We ran LDA on Cd2PbS3 (P3m1) and found that its calculated minimum direct energy gap is 1.409 eV. When CoRhCaP2 (I-4m2) is calculated with PBEsol, the cell volume per atom is 14 A^3/atom.